| formula | case | theory | remark | activation barrier (from the adsorbed state) [eV] | transition-state energy (relative to the separated reactants) [eV] |
|---|---|---|---|---|---|
| amorphous SiO2 dried to 1.4 free OH per nm², with strained Si atoms exposed | reaction Mo(CO)6 → MoC6O6* (in which the surface's Si-O bond parts), supercell area of 1.45 nm² | HSE06-D3(BJ)//r2SCAN+rVV10 | r2SCAN+rVV10 missed its lab check on barriers; one patch of a glass that a learned potential made; the slab has a lower form | 1.54 | 0.77 |